Simulation summary

Task: estimate the r²SCAN on HSE06 geometries result for Zn on Si's site next to a vacancy of Si in diamond cubic Si (Fd-3m) (charge -1, spin 1/2, about Cs symmetry).
Answer: net spin magnetization summed over all Si sites 1.00 electrons and net spin magnetization summed over all Zn sites 0.00 electrons